Simulation summary

[r²SCAN+rVV10] MeOH adsorbed on bare Al(111), coverage 0.91 per nm², intact (remark: this method missed its lab check): adsorbate binding energy E_b (more negative = stronger binding) = -0.57 eV
[PBE0-D3(BJ)//ωB97X-D3(BJ)] ionizing electron–RuCl(NH2) collision in the gas phase that yields the RuCl cation, a neutral NH2 fragment and 2 free electrons (remark: not checked against measurements): thermochemical threshold E_th(0 K) = 11.21 eV
[r2SCAN] zirconium (Zr) in P63/mmc, Cu solute atom at an Zr lattice site near the I2 SF on (0001): d_NN(Cu), site closest to fault plane = 3.102 Å, Cu nearest-neighbour distance far from the fault plane = 3.092 Å, defect relaxation volume away from the fault, in the bulk-like region = -13.0 Å³
[r²SCAN (VASP)] carbon (C) in Fd-3m, Al_C at the (111) intrinsic stacking fault, defect charge of -1 (remark: not checked against measurements): segregation energy at the site closest to the fault plane (negative = bound) = -0.603 eV
[PBEsol on HSE06 geometries] beta-silicon nitride, N on the Si site, charge 0, spin 1/2, about C1 symmetry, nucleus: Si with 4 N at 1.71 to 1.79 Å, 2.8 Å from the atom with the most spin: N↑ − N↓ in the atom's Voronoi cell = 0.008 electrons
[LAK on r²SCAN geometries] a-In2O3, O atom (bonded to 4 In; 3.49 Å from the defect) at an O vacancy (charge +2; the missing O was bonded to 3 In; nearest metals In at 2.4 Å, In at 2.6 Å, In at 2.8 Å, In at 3.8 Å and In at 3.9 Å) (remark: such values missed their lab check; a learned potential made the glass): ¹⁷O C_Q = -2.05 MHz
[r²SCAN on r²SCAN+rVV10 geometries] amorphous SiO2 with 4.1 OH per nm², C atom (in a molecule with no bond to the surface; bonded to 2 H and 2 C; one of 2 alike) of intact adsorbed 3-hexyne, coverage 0.69 per nm² (remark: one small patch, and a learned potential made the glass; the surface is metastable, as it has a lower form): ground-state QTAIM charge of C = 0.13 e, q_Bader(C) with the core hole (hole charge included) = -1.09 e, adsorbate's uptake of Bader electrons in response to core ionisation (overstates the charge transfer) = 0.05, initial-state C 1s CLS range over like atoms (max − min) = 0.14 eV
[r²SCAN+rVV10] Ru(0001) (clean surface), reaction RuCpEt(CO)2 → Ru(C5H5)Et(CO)* + CO* (RuCpEt(CO)2 = dicarbonyl(cyclopentadienyl)(ethyl)ruthenium) at a full inhibitor layer of bis(dimethylamino)dimethylsilane (bound by SiMe2(NMe2)2 → SiC6H17N2* + ½ H2; 1.9 per nm²), 1.57 nm² supercell (remark: an unconfirmed saddle; the inhibitors move aside, over an unknown barrier): transition-state Bader charge of the reacting C atom = 0.54 e